CdZnS2 [#31]
functional: HSE06 hybrid DFT
computed minimum direct band gap: 2.509 eV

YAgS2 [P2/m]
functional: HSE06 hybrid DFT
computed minimum direct band gap: 3.100 eV

SnSi5 [Cmc21], on the lattice of GeSi5
functional: HSEsol
computed minimum direct band gap: 0.714 eV

CdHgBe2Te4 [#156]
functional: evGW0@PBEsol
computed minimum direct band gap: 1.331 eV

4H-SiC, starting from the P63mc structure
functional: DFT (PBEsol)
computed minimum direct band gap: 3.234 eV
experiment: SiC (3C, F-43m): smallest direct gap = 6.0 eV (298 K)

InAl4Sb5 [#82], fixed GaAl4Sb5 cell
functional: HSEsol
computed minimum direct band gap: 2.072 eV

InGaAs2 [#8], +1.5% (001) biaxial strain, out-of-plane dimension fixed
functional: HSE06 hybrid DFT
computed minimum direct band gap: 0.491 eV
experiment: Ga0.5In0.5As (alloy, F-43m): band gap = 0.72 eV (polycrystal, 300 K, direct, n = 5e16 to 2.5e18 cm-3, photoconductivity)

HgB2C8N8 [#164], ε_biax = +1.5% in the (0001) plane
functional: PBEsol0
computed minimum direct band gap: 7.246 eV